First-principles data

With DFT-r2SCAN, we obtain for Li$_{2}$Ag$_{4}$P$_{6}$O$_{18}$·2H$_{2}$O (P$\bar{1}$) a H–O nearest-neighbor distance of 0.98 Å, a P–O nearest-neighbor distance of 1.48 Å, a Li–O nearest-neighbor distance of 1.91 Å and an Ag–O nearest-neighbor distance of 2.31 Å. Calculations on C15H18N2O2 (P1) with r2SCAN+rVV10 yield an average Bader charge of C of 0.24 e, an average Bader charge of H of 0.08 e, an average Bader charge of O of -1.25 e and an average Bader charge of N of -1.34 e.